DFT results

Q: What does GFN1-xTB (tight binding) give for monoclinic Si8CGe7 in Pm, monoclinic?
A: The density of states within about 0.4 eV of the Fermi energy is 0.143 states/eV per atom.

Q: What does DFT-PBEsol give for orthorhombic Pd2Au3In in Fddd, orthorhombic?
A: The heat of formation is -0.26 eV atom⁻¹.

Q: What does DFT-r2SCAN give for orthorhombic BiGa2AlN4 in Ama2, orthorhombic?
A: The volume per atom is 13.1 Å³/atom.

Q: What does r2SCAN+D3(BJ) give for neutral V_S in trigonal Zr3SSe5 in P3m1, trigonal (36-atom supercell) (remark: doubtful: the moment doesn't fit the electron count, so bands are partly filled on this k-mesh)?
A: The total spin moment per cell is 1.226 μ_B and the highest spin moment of any atom is 0.136 μ_B.

Task: estimate the DFT-r2SCAN result for neutral Ge_Ga in cubic PtGaGe in F-43m, cubic (24-site supercell, all Δμ = 0 relative to the elemental phases).
Answer: formation energy E_f 0.46 eV

Task: estimate the DFT-HSE06 result for the rhombohedral MgAg3In3(0001) surface in R-3, rhombohedral (11.1 Å thick film).
Answer: calculated bandgap 0.00 eV

Task: estimate the DFT-HSE06 result for orthorhombic Sc4B7C in Pmm2, orthorhombic (pair in the middle configuration).
Answer: density of states within about 0.4 eV of the Fermi energy 0.217 states/eV per atom

Task: estimate the SG4 result for the orthorhombic VW2GeSi5(010) surface in Fmm2, orthorhombic (13.6 Å thick film) (remark: doubtful: it includes the strain energy of another functional's geometry).
Answer: specific surface energy 2.74 J/m^2

Q: What does SG4 give for the monoclinic CoAuCu4Sn6(100) surface in C2/m, monoclinic (6.2 Å thick film) (remark: doubtful: it includes the strain energy of another functional's geometry)?
A: The specific surface energy is 1.16 J/m^2.

Task: estimate the DFT-r2SCAN result for the tetragonal MgVCo2(110) surface in P4/mmm, tetragonal (4.0 Å thick film) (remark: doubtful).
Answer: work function φ 4.02 eV

Task: estimate the DFT-r2SCAN result for Hg substituting for Ga in GaAl3As2Sb2 in P3m1 (1 in 4).
Answer: substitution energy 1.14 eV

Task: estimate the DFT (LDA) result for Ag2GaGeTe4 in I-4.
Answer: density of states within about 0.4 eV of the Fermi energy 0.317 states/eV per atom

Task: estimate the DFT-PBEsol result for the monoclinic Co4PtNi8(001) surface in C2/m, monoclinic (10.2 Å thick film).
Answer: total magnetic moment per atom 0.99 μB per atom

Q: What does DFT-HSE06 give for orthorhombic GeSiN2O in Pmm2, orthorhombic?
A: The calculated width of the largest electronic gap close to EF is 5.334 eV and the calculated HOMO-LUMO gap is 5.334 eV.

Q: What does HISS+SOC give for CsAc2F7 in Cmmm?
A: The calculated direct band gap is 8.280 eV.

Q: What does DFT-PBEsol give for neutral V_Cs in monoclinic CsKSe5 in Cm, monoclinic (28-site supercell, all Δμ = 0 relative to the elemental phases)?
A: The formation energy E_f is 2.78 eV.

Task: estimate the DFT-HSE06 result for O_F in rhombohedral KPF6 in R-3, rhombohedral (doped with 8.33% oxygen).
Answer: calculated width of the largest electronic gap close to EF 4.464 eV, calculated HOMO-LUMO gap 3.853 eV, total spin moment per cell 1 μ_B and highest spin moment of any atom 0.757 μ_B

Task: estimate the LDA+U+SOC result for the (0001) surface of PuCl3 in P63/m (8.3 Å film).
Answer: valence band maximum below the vacuum level 7.08 eV

Q: What does PET-OMat-S (machine-learned potential) give for monoclinic Sc6ZnSe5 in C2/m, monoclinic (remark: without LO-TO splitting)?
A: The ω_max(Γ) is 226 1/cm.

Task: estimate the rev-vdW-DF2 result for neutral Ti_Sn in tetragonal TiAu2Sn in P4/mmm, tetragonal (32-atom supercell).
Answer: density of states within about 0.4 eV of the Fermi energy 0.808 states/eV per atom

Task: estimate the DFT-r2SCAN result for Ba3STeSe in P2/m.
Answer: incompressibility 37 GPa

Q: What does HISS give for an ultrathin sheet of orthorhombic InSbSe3 in Cmc21, orthorhombic (1L)?
A: The electron affinity is 4.59 eV.

Task: estimate the DFT-HSE06 result for the hexagonal Hf2V3Fe(10-10) surface in P63/mmc, hexagonal (4.4 Å thick film).
Answer: density of states within about 0.2 eV of the Fermi energy 0.666 states/eV per atom

Q: What does rVV10 give for As14In2Te19 in P1 (far pair) (remark: doubtful)?
A: The E_int of the pair (< 0 for attraction) is -0.160 eV.

Q: What does DFT-PBEsol give for trigonal TiTa4NbC6 in P3m1, trigonal?
A: The density of states within about 0.4 eV of the Fermi energy is 0.321 states/eV per atom.

Task: estimate the HISS result for a neutral N vacancy (site 2 of 3) in Ta3W2N5 in P-6m2 (40-atom cell).
Answer: density of states within about 0.4 eV of the Fermi energy 0.226 states/eV per atom

Q: What does DFT-PBEsol give for a neutral In vacancy (site 1 of 3) in In5GaSb6 in P2 (24-atom cell)?
A: The calculated HOMO-LUMO gap is 0.000 eV.

Q: What does DFT-HSE06 give for L21 HoAu2In?
A: The density of states within about 0.2 eV of the Fermi energy is 1.219 states/eV per atom, the spin polarisation in the vicinity of the Fermi level is -67.82 % and the highest spin moment of any atom is 3.333 μ_B.

Q: What does HISS give for the tetragonal Co8Au(001) surface in I4/mmm, tetragonal (7.1 Å thick film) (remark: doubtful: the cells may be in different spin or electronic states, so their differences needn't come from the stated change)?
A: The density of states within about 0.2 eV of the Fermi energy is 0.140 states/eV per atom, the spin polarisation in the vicinity of the Fermi level is 53.65 % and the highest spin moment of any atom is 2.239 μ_B.

Q: What does DFT (LDA) give for neutral V_Sn (site 3 of 3) in orthorhombic ordered Sn0.3Ge0.7 in Imm2, orthorhombic (30-atom supercell)?
A: The density of states within about 0.4 eV of the Fermi energy is 0.253 states/eV per atom.

Task: estimate the DFT-HSE06 result for Pd_Ag in tetragonal La4AgZn3 in P4/mmm, tetragonal (substituted fraction x = 1/4).
Answer: substitution energy -1.15 eV

Task: estimate the DFT-HSE06 result for rhombohedral Ba2AuO2I in R-3m, rhombohedral.
Answer: calculated bandgap 3.46 eV